Computed values

compound  case  method  remark  Bader charge on Al in the ground state [e]  Bader charge on Al in the core-hole state, including the charge of the hole [e]
amorphous Al2O3 with 7.2 OH per nm²  surface Al atom (bonded to 4 O, and to C of the adsorbate; 1.5 Å below the adsorbate-free surface's top heavy atom) beside reacted InMe3 (split into C2H6In (on O) and CH3 (on Al)), coverage 0.90 per nm²  r2SCAN on r2SCAN+rVV10 geometries  one small patch, and a learned potential made the glass; the surface is metastable, as it has a lower form; other products may be lower  2.46  2.75